MACE-MPA-0 (machine-learned potential) run on Ni2CoFe2 (Imm2) finished: formation enthalpy = -0.02 eV per atom
DFT-LDA run on Ti2ZrHfGe2Si6 (C2) (remark: doubtful: it includes the strain energy of another functional's geometry) finished: formation enthalpy = -0.58 eV per atom
DFT (PBE) run on Ga4AlZn3 (Imm2) finished: formation enthalpy = 0.05 eV per atom
MACE-MPA-0 (machine-learned potential) run on SnGeSi4O12 (C222) finished: formation enthalpy = -2.50 eV per atom
DFT (PBEsol) run on GaAlLa2O6 (C2/m) finished: formation enthalpy = -3.08 eV per atom
revPBE run on TiNbO4 (I-4m2) (remark: doubtful: it includes the strain energy of another functional's geometry) finished: formation enthalpy = -2.68 eV per atom
WC run on BeO (P42/mnm) (remark: doubtful: it includes the strain energy of another functional's geometry) finished: formation enthalpy = -2.83 eV per atom; vs measured: BeO (wurtzite, P63mc): formation enthalpy = -609.6 kJ/mol (298 K)
PET-OMAD-S (machine-learned potential) run on B3C6P2N (P1) finished: formation enthalpy = 0.14 eV per atom
DFT (PBEsol) run on MnCdTe2 (P-3m1) finished: formation enthalpy = -0.06 eV per atom
PBE+D3(BJ) run on In4AsP3 (P-43m) finished: formation enthalpy = -0.20 eV per atom
vdW-DF2 run on Na2TaNbO6 (P4mm) (remark: doubtful: it includes the strain energy of another functional's geometry) finished: formation enthalpy = -2.92 eV per atom
revPBE run on HfZrNb2O8 (Pm) (remark: doubtful: it includes the strain energy of another functional's geometry) finished: formation enthalpy = -2.69 eV per atom